| formula | observed | method | onset of strong absorption (10 per μm) [eV] | reflectance at 589 nm [%] | refractive index at 589 nm | extinction coefficient at 589 nm | refractive index at 193 nm | extinction coefficient at 193 nm |
|---|---|---|---|---|---|---|---|---|
| B1 magnesium monoxide | refractive index 1.74 (at 589 nm) | ωB97X | 11.95 | 3.959 | 1.497 | 0.000 | 1.547 | 0.000 |